{"compound": "V_O with added N near the a-SiO2/a-InGaZnO4 interface", "system": "1.2 angstroms inside the InGaZnO4 (amorphous) from interface 2", "method": "HSE", "remark": "one site in one model; the defect moves or rebonds away from this site; includes a wider rearrangement of the stack; an unsure charge correction; this method missed its lab check", "(+5/+4) charge transition level above the a-InGaZnO4 VBM [eV]": 1.37}
{"compound": "In-on-Hf substitutional defect near the amorphous HfO2/amorphous InGaZnO4 heterointerface", "system": "1.5 Å deep in the a-HfO2 layer measured from interface 1, bonded to 6 O", "method": "HSE", "remark": "one site in one model; a metastable level; includes a wider rearrangement of the stack; involves a charge at which the stack's own anions bond to each other; not converged with the cell's size; this method missed its lab check", "(+1/0) charge transition level above the a-InGaZnO4 VBM [eV]": 2.52, "E_CBM(a-InGaZnO4) − ε(+1/0) [eV]": 0.10, "(+1/0) charge transition level above the a-HfO2 VBM [eV]": 2.22, "E_CBM(a-HfO2) − ε(+1/0) [eV]": 3.34}